Crystal  Symmetry  System  Functional  Remark  Result  lab value
Ti2AlN  #194  -0.8% uniaxial strain along [0001]  DFT (PBEsol)  -  volume 12.8 Å³ per atom  -
BaAg2SnSe2Te2  #42  -  DFT-LDA  doubtful: it includes the strain energy of another functional's geometry  E_form -0.53 eV per atom  -
SrPtF6  Fm-3m  +4.5% biaxial strain in the (001) plane  DFT-LDA  doubtful  electron effective mass m* 1.54 m₀  -
Ge2Sb2Se5  #8  +1% uniaxial strain along [100]  GW (G₀W₀@HSE06)  -  calculated E_g 0.29 eV  -
K3TaSeTe3  #160  -0.5% uniaxial strain along [0001]  GLLB-SC  -  calculated E_g 2.43 eV  -
rutile TiO2  #136  -  hybrid DFT (HSE06)  -  calculated E_g 3.38 eV  band gap 3.0 eV (rutile, bulk)
NbCu2  #71  -  revTPSS  doubtful: it includes the strain energy of another functional's geometry  E_form 0.15 eV per atom  -
SrP  P63/mmc  started as wurtzite  MS-PBEl  doubtful: it includes the strain energy of another functional's geometry  energy per atom referenced to the C2/m structure 420.7 meV/atom  -